glassy Hf27.4La12.9O30.4N29.2 by r2SCAN+rVV10 (remark: a learned potential made the glass) → mass density (ρ) 8.418 g/cc, modulus of elasticity in tension 109.269 GPa, mean cation coordination number 5.699, mean bond length 2.248 Å, energy of formation -2.700 eV atom⁻¹
glassy Si33.9Zr3.8O36.1N26.2 by r2SCAN+rVV10 (remark: a learned potential made the glass) → mass density (ρ) 3.03 g/cc
amorphous Zn69In31 oxide by r2SCAN+rVV10 (remark: a learned potential made the glass) → mass density (ρ) 6.10 g/cc
glassy In21.3Al6.8Sn5.7Si4.2O62 by r2SCAN+rVV10 (remark: a learned potential made the glass) → mass density (ρ) 5.744 g/cc, modulus of elasticity in tension 110.101 GPa, mean cation coordination number 5.269, mean bond length 2.038 Å, energy of formation -2.166 eV atom⁻¹
amorphous Si65Al27La8 oxynitride with 53% N by r2SCAN+rVV10 (remark: a learned potential made the glass) → mass density (ρ) 3.288 g/cc, modulus of elasticity in tension 165.445 GPa, mean cation coordination number 4.348, mean bond length 1.867 Å, energy of formation -2.028 eV atom⁻¹
melt-quenched amorphous MoAlSi (atomic ratio Mo:Al:Si = 49:22:29) by r2SCAN meta-GGA (remark: a learned potential made the glass) → mass density (ρ) 6.82 g/cc
amorphous Ge38La31Nb31 oxide by r2SCAN+rVV10 (remark: a learned potential made the glass) → mass density (ρ) 4.886 g/cc, modulus of elasticity in tension 64.250 GPa, mean cation coordination number 5.552, mean bond length 2.116 Å, energy of formation -2.732 eV atom⁻¹
amorphous Si22Te78 by r2SCAN+rVV10 (remark: a learned potential made the glass) → mass density (ρ) 4.830 g/cc, modulus of elasticity in tension 16.380 GPa, average number of nearest neighbors per atom 2.507, mean bond length 2.619 Å, energy of formation 0.049 eV atom⁻¹